When Na2Ni2Co3AlO12 (C2/m) is calculated with r2SCAN, the volume is 11.3 Å³/atom. When the (221) facet of cubic Sn₇Ga (P4̄3m) is calculated with r2SCAN, the surface energy is 0.67 J/m2.